Computed values

## V_O complex with 2 N replacing 2 neighboring O, near the a-Al₂O₃/a-InGaZnO₄ interface, depth in a-InGaZnO₄ = 2.4 Å, relative to interface 1
HISS results
remark: one site in one model; a metastable level in HSE06; the glass itself may hold the carrier; a nearby site is lower; a lower state of another sort isn't counted; the defect moves or rebonds away from this site; includes a wider rearrangement of the stack; the same calculation in HSE06 missed its lab check
defect level (+3/+2) above EV of a-InGaZnO₄: 3.20 eV

## an O vacancy with added 2 H near the interface of amorphous SiO2 on amorphous InGaZnO4 (model 2), 0.5 Å into the amorphous SiO2 from interface 2
HISS results
remark: one site in one model; the passivant doesn't stay bonded at the defect; includes a wider rearrangement of the stack; the same calculation in HSE06 missed its lab check
defect level (+4/+2) above EV of a-InGaZnO₄: 2.14 eV